When LuAu2 (space group P6/mmm) (+1.2% uniaxial strain along [0001]) is calculated with PET-OMat-S (machine-learned potential), the minimum optical phonon frequency ω_min at the Γ point (imaginary modes negative) is 44.29 cm^-1.
When rhombohedral Pd6Ba2SiAs (space group R-3m) is calculated with HSE06, the formation enthalpy is -0.87 eV atom⁻¹.
We ran SevenNet-0 (machine-learned potential) on rhombohedral B7N5P2 (space group R3m) (-1.5% (11-20) biaxial strain) and found that its average volume per atom is 7.4 Å³/atom.
When rhombohedral Ta4C3P (space group R-3m) (in the Zr4C3P lattice) is calculated with r²SCAN, the DOS near E_F (about ±0.2 eV) is 0.409 states/eV per atom, the G_H is 76.41 GPa, the Hill-averaged Young's modulus is 192.4 GPa, the C11 is 253.0 GPa, the C12 is 64.62 GPa and the C13 is 70.99 GPa.
We ran GGA-PBEsol on tetragonal In4Ni8Ti2ScZr (space group I4/mmm) and found that its DOS near E_F (about ±0.4 eV) is 0.725 states/eV per atom.
We ran SevenNet-0 (machine-learned potential) on trigonal Al5InP2As4 (space group P3m1) and found that its average volume per atom is 23.4 Å³/atom.
In experiments on CuCN (phase not stated), the formation enthalpy is 96.2 kJ/mol, or 0.332 eV/atom (298 K). We ran rev-vdW-DF2 on hexagonal CuCN (space group P6mm) and found that its formation enthalpy is 0.32 eV atom⁻¹.
When ZnPbHg6Se8 (space group Pm) is calculated with PET-OMat-S (machine-learned potential), the G_H is 10.31 GPa, the Hill-averaged Young's modulus is 28.47 GPa, the ν_H is 0.381, the polycrystalline longitudinal elastic wave velocity v_l is 2.751 km/s, the polycrystalline transverse sound velocity is 1.207 km/s and the elastic-constant Debye temperature T_D is 129.3 K.
We ran TASK on CsKMnCl4Br2 (space group I-4m2) and found that its largest local magnetic moment (spin contribution) is 3.404 Bohr magnetons.
We ran AM05 on cubic NiLiNa2H6 (space group Fm-3m) and found that its DOS near E_F (about ±0.2 eV) is 0.249 states/eV per atom.
We ran PET-OMAD-S (machine-learned potential) on rhombohedral ScMgS2 (space group R-3m) (remark: without LO-TO splitting) and found that its ω_max(Γ) is 313 cm^-1.
When hexagonal Cu5Ag (space group P-62m) is calculated with TM, the average volume per atom is 12.3 Å³/atom.